Computed values

DFT-PBEsol run on LiNa2SbSeS3 (space group Cm) finished: harmonic mean of the directional hole effective masses = 0.918 m0
DFT (r2SCAN) run on Ba4SrTe5 (space group I4/mmm) finished: harmonic mean of the directional hole effective masses = 0.425 m0
DFT-PBEsol run on As4Ga4MgSe (space group R3m, rhombohedral) finished: harmonic mean of the directional hole effective masses = 0.086 m0
mTASK run on Mg2N3V (space group C2/c, monoclinic) finished: harmonic mean of the directional hole effective masses = 0.492 m0
DFT (r2SCAN) run on BaTiV2O8 (space group C2/m) finished: harmonic mean of the directional hole effective masses = 2.251 m0
optB86b-vdW run on La2O6PtZn (space group R-3, rhombohedral) finished: harmonic mean of the directional hole effective masses = 1.893 m0
rVV10 run on S4Se4Sn3Ti (space group P3m1, trigonal) (remark: doubtful: the gap is so narrow that the bands may be inverted) finished: harmonic mean of the directional hole effective masses = 0.769 m0
LAK run on Br4In2Se (space group I4/mmm, tetragonal) finished: harmonic mean of the directional hole effective masses = 0.540 m0
TM run on F2I2PdRb2 (space group Pmm2, orthorhombic) (remark: doubtful) finished: harmonic mean of the directional hole effective masses = 1.207 m0
vdW-DF3-opt1 run on Ba2PbSrTe4 (space group P2/m, monoclinic) finished: harmonic mean of the directional hole effective masses = 0.539 m0
DFT (r2SCAN) run on Cs3F6Ga (space group P-1, triclinic) (remark: doubtful) finished: harmonic mean of the directional hole effective masses = 5.024 m0
DFT-PBEsol run on Li2S2SiTe2Zn (space group C2, monoclinic) finished: harmonic mean of the directional hole effective masses = 1.123 m0, VRH shear modulus G = 16.77 GPa, aggregate Young's modulus Y (VRH) = 44.10 GPa, Poisson's ratio νH in the Hill approximation = 0.315, longitudinal wave speed cL in a polycrystal = 3.993 km s⁻¹
DFT (LDA) run on CaGeF6 (space group Fm-3m) (remark: doubtful) finished: harmonic mean of the directional hole effective masses = 4.091 m0
HLE16 run on Pb6S2Se3Te (space group C2/m, monoclinic) finished: harmonic mean of the directional hole effective masses = 0.222 m0
DFT (LDA) run on Pb6SSeTe4 (space group C2/m, monoclinic) (remark: doubtful) finished: harmonic mean of the directional hole effective masses = 0.076 m0
DFT (LDA) run on cadmium orthostannate (space group C2/m, monoclinic) finished: harmonic mean of the directional hole effective masses = 1.446 m0
SG4 run on Ba3Ca3O18Sr2Ta4 (space group P-6, hexagonal) (remark: doubtful) finished: harmonic mean of the directional hole effective masses = 4.321 m0
r²SCAN+D3(BJ)-ATM run on AlInS4Zn (space group I-4, tetragonal) (remark: doubtful) finished: harmonic mean of the directional hole effective masses = 0.605 m0
HISS run on CdZn2HgSTe3 (space group Amm2) finished: harmonic mean of the directional hole effective masses = 0.226 m0, mixing energy relative to CdHg3STe3 and CdZn3STe3 in the Amm2 structure = 8.481 meV per atom
r²SCAN+rVV10 run on Ga2Mg3O6 (space group R3m, rhombohedral) finished: harmonic mean of the directional hole effective masses = 2.587 m0
AK13 run on Cd2HgS2Te (space group I-4m2, tetragonal) finished: harmonic mean of the directional hole effective masses = 0.375 m0
r²SCAN+D3(BJ) run on LiZn2AlSe4 (space group I-4) finished: harmonic mean of the directional hole effective masses = 0.442 m0
DFT-PBEsol run on cesium hexafluoroiodate(V) (space group R-3m, rhombohedral) (remark: doubtful) finished: harmonic mean of the directional hole effective masses = 3.348 m0
DFT (r2SCAN) run on As2Mg (space group I4122, tetragonal) finished: harmonic mean of the directional hole effective masses = 0.325 m0
DFT (LDA) run on AgRbTe (space group P-6m2, hexagonal) finished: harmonic mean of the directional hole effective masses = 0.241 m0, VRH shear modulus G = 17.35 GPa, aggregate Young's modulus Y (VRH) = 44.15 GPa, single-crystal elastic constant C11 = 85.39 GPa, single-crystal elastic constant C12 = 42.44 GPa
LAK run on AlB4N3P2 (space group R3m) finished: harmonic mean of the directional hole effective masses = 0.376 m0
mBEEF run on Rb2MgCdF6 (space group Fm-3m) (remark: doubtful) finished: harmonic mean of the directional hole effective masses = 2.813 m0
DFT (LDA) run on AlAuS2 (space group R-3m, rhombohedral) finished: harmonic mean of the directional hole effective masses = 0.595 m0
DFT-PBEsol run on Cu2ZnI4 (space group I-42m) finished: harmonic mean of the directional hole effective masses = 0.531 m0, VRH shear modulus G = 12.87 GPa, aggregate Young's modulus Y (VRH) = 32.77 GPa, single-crystal elastic constant C11 = 34.40 GPa, single-crystal elastic constant C12 = 18.43 GPa
DFT-PBEsol run on BeMg3STe3 (space group R3m, rhombohedral) finished: harmonic mean of the directional hole effective masses = 0.522 m0, VRH shear modulus G = 16.97 GPa, aggregate Young's modulus Y (VRH) = 45.29 GPa, single-crystal elastic constant C11 = 72.66 GPa, single-crystal elastic constant C12 = 38.02 GPa
SCAN run on BiCsS2 (space group R3m, rhombohedral) finished: harmonic mean of the directional hole effective masses = 1.603 m0
DFT-PBEsol run on Ge3Se8Sn (space group P-4, tetragonal) finished: harmonic mean of the directional hole effective masses = 0.385 m0, VRH shear modulus G = 9.93 GPa, aggregate Young's modulus Y (VRH) = 24.86 GPa, single-crystal elastic constant C11 = 31.02 GPa, single-crystal elastic constant C12 = 0.12 GPa